Computed values

Ce-doped tetragonal Hf0.5Zr0.5O2 (P42/nmc) with 37.5% of the cation sites substituted, stress-free, Ce12Hf10Zr10O64 SQS supercell, one configuration by DFT (r2SCAN) (remark: the same calculation in r2SCAN+rVV10 missed its lab check; the tetragonal cell has distorted in this method) => energy relative to the antipolar Pbca phase -20.8 meV per formula unit
non-polar orthorhombic (Pbcn) Hf0.5Zr0.5O2 with Si on 12.5% of the cation sites, stress-free, one quasi-random Hf14Zr14Si4O64 cell by DFT-PBEsol (remark: not checked against measurements) => energy relative to the antipolar Pbca phase -71.0 meV per formula unit